Computed values

CoGaGe (F-43m)
functional: vdW-DF3-opt2
lowest optical phonon at the zone centre (negative if imaginary): 182.0 cm⁻¹

SbRh3 (Pm-3m), +1.2% biaxial strain in the (001) plane
functional: PET-OMat-S (machine-learned potential)
energy relative to the unstrained cell: 4.066 meV/atom
mean in-plane stress, positive in tension: 3.531 GPa

magnesium gallium tin nitride MgGa2SnN4 (I-42m)
functional: DFT (PBEsol)
hole mass (harmonic mean over directions): 0.351 m_e
shear modulus (Hill average): 77.73 GPa
Young's modulus (Hill average): 200.0 GPa
elastic constant C11: 208.8 GPa
elastic constant C12: 127.4 GPa

cinnabar (mercury sulfide) (P3_221)
functional: r2SCAN+D3(BJ)
mean distance to the nearest neighbour: 2.388 Å
lattice constant c: 9.555 Å
shortest distance from Hg to another atom: 2.388 Å
experimental value: a = 4.14, c = 9.49 Å (cinnabar)

KRbSrCd2S4 (Cm)
functional: r2SCAN+D3(BJ)-ATM
remark: doubtful: it includes the strain energy of another functional's geometry
energy of formation: -1.44 eV per atom

TiSn3Te7S (Pm)
functional: rVV10
energy of formation: -0.30 eV per atom

InAl2PAs2 (I-4m2), at 2 GPa
functional: DFT (PBEsol)
volume: 23.0 Å³ per atom

potassium hydrosulfide (KHS) (I4mm)
functional: DFT-LDA
calculated band gap: 2.63 eV

strontium palladium copper arsenide Sr2PdCuAs2 (P-6m2)
functional: BLYP
energy of formation: -0.97 eV per atom

LiInSeTe (R3m)
functional: DFT (r2SCAN)
calculated band gap: 1.42 eV

Y-Pd-Zn compound Y3Pd2Zn (P4/mmm)
functional: DFT (PBEsol)
lowest optical phonon at the zone centre (negative if imaginary): 63.05 cm⁻¹
resistivity from phonons at 300 K (in the basal plane): 21.64 μΩ cm
resistivity from phonons at 300 K (along c): 50.75 μΩ cm
electron-phonon coupling constant λ: 0.439
electrons' mean free path at 300 K: 5.268 nm

magnesium cadmium oxide Mg6CdO7 (Immm)
functional: DFT (PBEsol)
lowest optical phonon at the zone centre (negative if imaginary): 90.02 cm⁻¹
mean electronic relative permittivity: 3.591
mean lattice thermal conductivity at 300 K: 10.32 W/(m K)
mean lattice thermal conductivity at 300 K with a single isotope of each element: 10.63 W/(m K)
long-wavelength refractive index (mean over directions): 1.895

Ca-Y compound CaY4 (I4/m)
functional: DFT (PBEsol)
elastic constant C33: 52.45 GPa
elastic constant C44: 28.91 GPa
Drude plasma energy (mean over directions): 3.245 eV
Drude plasma energy (in the basal plane): 2.962 eV
Drude plasma energy (along c): 3.748 eV
resistivity times mean free path, ρλ (mean over directions): 13.31 10⁻¹⁶ Ω m²

InBAl3Sb5 (Imm2)
functional: hybrid DFT (HSE06)
calculated smallest direct gap: 0.585 eV

thorium osmium hydride ThOsH6 (R-3m), ε_biax = +3% in the (10-10) plane, all other strains zero
functional: DFT (PBEsol)
static permittivity: 61.8

molybdenum nitride Mo3N2 (R-3m)
functional: DFT (PBEsol)
bulk modulus: 347 GPa